| Compound | Symmetry | System | Functional | Remark | m_e* [mₑ] |
|---|---|---|---|---|---|
| Na3AlCSe | Ima2 | +2% biaxial strain in the (001) plane, other dimensions held | DFT-PBEsol | - | 0.16 |
| chalcostibite-type CuSbSe2 | - | - | GLLB-SC | - | 0.47 |
| orthorhombic VTaO5 | Pmm2, #25 | - | DFT (LDA) | - | 2.03 |
| half-Heusler TiPtGe | F-43m | +1.6% biaxial strain in the (001) plane, other dimensions held | DFT-PBE | doubtful | 0.56 |
| Ga4TeSe3 | P3m1 | +1.5% shear strain between [1-100] and [0001] | PBE+D3(BJ) | - | 0.09 |
| tetragonal SnZr2Ba3O9 | P4/mmm, #123 | - | DFT-PBEsol | - | 0.44 |
| orthorhombic TiSnSr2O6 | Pmm2, #25 | - | DFT-r2SCAN | doubtful | 1.07 |
| monoclinic LuYMg8Rb2Sb8 | C2/m, #12 | (001) in-plane biaxial strain of +2% | DFT-PBEsol | doubtful | 0.27 |
| trigonal Al5InN6 | P3m1, #156 | cell parameters taken from InGa5N6 | DFT-PBEsol | - | 0.29 |
| monoclinic HfO2 | C2/m, #12 | - | DFT-r2SCAN | - | 2.42 |
| hexagonal Zn2MgO3 | P63mc, #186 | pressure: 3 GPa | DFT-r2SCAN | - | 0.26 |
| orthorhombic TaScBa2O6 | Pmm2, #25 | +3% [100] uniaxial strain | DFT-PBE | doubtful | 0.52 |